CaAs (P-62m)
functional: r2SCAN+rVV10
bulk modulus B_0: 52 GPa

KNaV2N4 (I-4)
functional: r2SCAN+rVV10
bulk modulus B_0: 73 GPa

Ca2BiO2(AsO4) (Cmc21)
functional: r²SCAN
bulk modulus B_0: 71 GPa

Gd2YbTlN (P4/mmm)
functional: r²SCAN
bulk modulus B_0: 83 GPa

CaC2-type BaO2
functional: r2SCAN+rVV10
bulk modulus B_0: 82 GPa
observed: bulk modulus = 105 GPa

NiSiP4 (P2/m)
functional: r²SCAN
bulk modulus B_0: 129 GPa

L10 PtZn (P4/mmm)
functional: GGA-PBE
bulk modulus B_0: 176 GPa

Li6UO6 (R-3m)
functional: r²SCAN
bulk modulus B_0: 84 GPa

YBe2B2 (I4/mmm)
functional: r²SCAN
bulk modulus B_0: 148 GPa

Sc2MgAu4Ga2 (Amm2)
functional: r²SCAN
bulk modulus B_0: 103 GPa

CaLa2S4 (I-42d)
functional: GGA-PBE
bulk modulus B_0: 63 GPa

Cs2TlAgF6 (Fm-3m)
functional: r2SCAN+rVV10
bulk modulus B_0: 53 GPa

CoB2 (Pnma)
functional: r²SCAN
bulk modulus B_0: 268 GPa

BeFe2O4 (Fd-3m)
functional: r²SCAN
bulk modulus B_0: 197 GPa

Li5BeZnGe2 (P3m1)
functional: r²SCAN
bulk modulus B_0: 52 GPa

YIrGa (Pnma)
functional: r²SCAN
bulk modulus B_0: 133 GPa